VPd3 in Pm-3m, +2.25% uniaxial strain along [111], other dimensions held
functional: PBEsol
remark: not the ground state
density of states within about 0.2 eV of the Fermi energy: 1.175 states/eV per atom
mean magnitude of the group velocity on the Fermi surface: 2.169 10⁵ m/s
spin polarization near the Fermi level: 89.20 %
largest single-site spin moment (m_max): 1.350 Bohr magnetons
uniaxial stress (+ tensile, − compressive): 7.762 GPa

Ti-Pd compound TiPd7 in Fm-3m
functional: WC
density of states within about 0.2 eV of the Fermi energy: 1.120 states/eV per atom

EuLa2Ga3 in P4/mmm
functional: WC
density of states within about 0.2 eV of the Fermi energy: 1.213 states/eV per atom
spin polarization near the Fermi level: 28.00 %
largest single-site spin moment (m_max): 6.696 Bohr magnetons

Ti-Zn compound Ti5Zn in P4/mmm
functional: rSCAN
density of states within about 0.2 eV of the Fermi energy: 1.312 states/eV per atom

WPd2Ag in P4/mmm, +1.5% biaxial strain in the (001) plane, other dimensions held
functional: LDA+SOC
density of states within about 0.2 eV of the Fermi energy: 0.489 states/eV per atom
mean magnitude of the group velocity on the Fermi surface: 5.200 10⁵ m/s

CaPt3B2 in P6/mmm
functional: LDA
density of states within about 0.2 eV of the Fermi energy: 0.273 states/eV per atom

radium nickel bromide (RaNiBr6) in R-3m
functional: optB86b-vdW
density of states within about 0.2 eV of the Fermi energy: 0.458 states/eV per atom

Sn2C in I-4m2
functional: HSE06
density of states within about 0.2 eV of the Fermi energy: 0.262 states/eV per atom

V-Co-Zn compound VCo3Zn2 in P4/mmm
functional: optB88-vdW
density of states within about 0.2 eV of the Fermi energy: 0.647 states/eV per atom

AlRh in I41/amd, on the lattice of AlCu
functional: r2SCAN
density of states within about 0.2 eV of the Fermi energy: 0.669 states/eV per atom
mean magnitude of the group velocity on the Fermi surface: 4.363 10⁵ m/s
orientationally averaged unscreened plasma frequency: 5.788 eV
Drude plasma frequency for light polarized in the basal plane: 5.733 eV
bare c-axis plasma frequency ωp,c: 5.897 eV
⟨ρλ⟩ (orientational average): 8.264 10⁻¹⁶ Ω m²

Ti-V-Ir compound Ti4VIr3 in I4/mmm
functional: OFR2
density of states within about 0.2 eV of the Fermi energy: 0.478 states/eV per atom

Ca-Ni compound Ca2Ni3 in P-3m1, with the lattice vectors of Sr2Ni3
functional: PBEsol
density of states within about 0.2 eV of the Fermi energy: 0.945 states/eV per atom